[HSE06 on r²SCAN geometries] amorphous In-Ga oxide (In:Ga = 1:2), In atom (bonded to 5 O; 3.00 Å from the defect) at an O vacancy (charge +2; the missing O was bonded to 2 In and 1 Ga; nearest metals Ga at 2.0 Å, In at 2.1 Å, In at 2.5 Å, In at 3.0 Å and In at 3.2 Å) (remark: such values missed their lab check, which had only other elements; a learned potential made the glass): ¹¹⁵In quadrupole coupling C_Q (eQV_zz/h) = -130 MHz
[r²SCAN] amorphous indium-zinc oxide (1:1 In:Zn), In atom (bonded to 6 O; 2.70 Å from the defect) at interstitial H (charge +1; as a hydroxyl; nearest metals Zn at 2.2 Å, In at 2.6 Å, In at 2.7 Å, In at 2.7 Å and In at 2.9 Å) (remark: such values missed their lab check, which had only other elements; a learned potential made the glass): ¹¹⁵In quadrupole coupling C_Q (eQV_zz/h) = 167 MHz, quadrupole asymmetry parameter η = 0.73
[r²SCAN] amorphous In-Ga-Zn-O (In:Ga:Zn = 3:1:2), In atom (neighbours O at 2.04, 2.08, 2.18, 2.22 and 2.28 Å; nearest metal Zn at 3.14 Å; 2.27 Å from the defect) at an O vacancy (charge +2; the missing O was bonded to 4 In; nearest metals In at 2.3 Å, In at 2.4 Å, In at 2.5 Å, In at 2.6 Å and Ga at 3.5 Å) (remark: such values missed their lab check, which had only other elements; a learned potential made the glass): ¹¹⁵In quadrupole coupling C_Q (eQV_zz/h) = 315 MHz, quadrupole asymmetry parameter η = 0.68
[HSE06 on r²SCAN geometries] amorphous In-Ga-Zn-O (In:Ga:Zn = 4:1:1), In atom (with a share of the trapped electrons; neighbours O at 2.19, 2.22, 2.38 and 2.50 Å; nearest metal Ga at 2.70 Å; 1.72 Å from the defect) at an O vacancy holding one H (charge -1; as H on metal; the missing O was bonded to 2 In, 1 Ga and 1 Zn; nearest metals In at 1.7 Å, Ga at 1.8 Å, Zn at 2.3 Å, In at 2.5 Å and Zn at 3.8 Å) (remark: such values missed their lab check, which had only other elements; a learned potential made the glass; metals trap two of the electrons, and in HSE06 such forms are almost never as stable as charge +1): ¹¹⁵In quadrupole coupling C_Q (eQV_zz/h) = -243 MHz, quadrupole asymmetry parameter η = 0.49